DFT results

K2YBiS4 (P2/m, no. 10), uniaxial [100] strain of +0.75%
functional: evGW0@PBEsol
calculated direct gap Eg,dir: 3.338 eV

Pb3CdS4 (R-3m, no. 166)
functional: r²SCAN
remark: doubtful
average electron effective mass: 0.28 m_0

HgSnF6 (R-3, no. 148), in the unit cell of HgPbF6
functional: PBEsol
minimum optical phonon frequency ω_min at the Γ point (imaginary modes negative): 76.02 cm⁻¹
average high-frequency dielectric constant: 2.579
long-wavelength index of refraction (isotropic average): 1.606
birefringence Δn (ne − no): 0.048

Ga2Al2PSb2As (C2)
functional: HSE06
minimum optical phonon frequency ω_min at the Γ point (imaginary modes negative): 77.81 cm⁻¹

CsNa2CeCl6 (R3, no. 146)
functional: optB88-vdW+U
net spin moment: 0.10 Bohr magnetons per atom

TiP-type zirconium monoarsenide, [11-20], [0001] shear strain component = +5.4%
functional: PBEsol
density of electronic states g(E) within roughly 0.2 eV on either side of the Fermi level: 0.305 states/eV per atom
E_strain: 21.88 meV per atom
τ: 6.504 GPa

La2PdZnAs2O2 (P-4m2), +0.8% uniaxial strain along [100]
functional: r²SCAN
c-axis length: 8.862 Å
density: 6.956 g/cm³
mean distance to the closest neighbouring atom: 2.458 Å
shortest As–neighbor distance in the first coordination shell: 2.533 Å
maximum first-shell bond length around arsenic: 2.542 Å

ZnC2N2S2 (C2/m)
functional: rVV10
minimum optical phonon frequency ω_min at the Γ point (imaginary modes negative): -68.95 cm⁻¹

Mg2InN (P6_3/mmc, no. 194)
functional: r²SCAN
ΔHf: -0.56 eV per atom

nickel germanide (NiGe) (I4_1/amd, no. 141)
functional: WC
calculated band-gap energy: 0.00 eV

V2MoO8 (Cmm2, no. 35), under biaxial strain of -1% in the (001) plane
functional: PBEsol
remark: without LO-TO splitting
top zone-centre optical mode: 989 cm⁻¹

MnIrCoGe (F-43m, no. 216), external pressure of 12 GPa
functional: PBEsol+SOC
net spin moment: 1.24 Bohr magnetons per atom

RuAl2 (I4/mmm, no. 139), uniaxial [110] strain of -0.75%
functional: r²SCAN
E_strain: 0.727 meV per atom
σ_uniaxial (tensile > 0): -2.308 GPa

In2Al4Sb3As3 (P3m1, no. 156)
functional: r²SCAN+D3(BJ)
volume: 27.4 Å^3/atom

BeMg3SeTe2S (Cm)
functional: r²SCAN
average electron effective mass: 0.31 m_0

Ta2NbWRu2 (Cmmm, no. 65)
functional: r²SCAN
maximum first-shell bond length around ruthenium: 3.214 Å

C49-titanium disilicide, under biaxial strain of -2% in the (100) plane
functional: r²SCAN
minimum optical phonon frequency ω_min at the Γ point (imaginary modes negative): 197.6 cm⁻¹

Ti4AuCu (P4/mmm, no. 123)
functional: OFR2
remark: doubtful: it includes the strain energy of another functional's geometry
ΔHf: -0.24 eV per atom

Ir3PtSi4 (P4/mmm, no. 123)
functional: PET-OMAD-S (machine-learned potential)
Voigt–Reuss–Hill shear modulus: 38.16 GPa
aggregate Young's modulus Y (VRH): 108.7 GPa
elastic stiffness coefficient c11: 340.0 GPa
elastic stiffness coefficient c12: 176.3 GPa
elastic stiffness coefficient c13: 203.1 GPa
elastic stiffness coefficient c33: 326.5 GPa

Rb2YH5 (I4mm, no. 107)
functional: WC
calculated direct gap Eg,dir: 3.151 eV

Sn3Ge2SiN8 (R3m)
functional: HSE06
calculated band-gap energy: 2.02 eV

HfTi2CN (Imm2, no. 44)
functional: HSE06
calculated band-gap energy: 0.00 eV

Ru2NiPtO8 (Immm, no. 71), in the unit cell of Ru2PdPtO8
functional: PBEsol
minimum optical phonon frequency ω_min at the Γ point (imaginary modes negative): 160.4 cm⁻¹

HfGeO4 (I41/a)
functional: LDA
calculated direct gap Eg,dir: 4.346 eV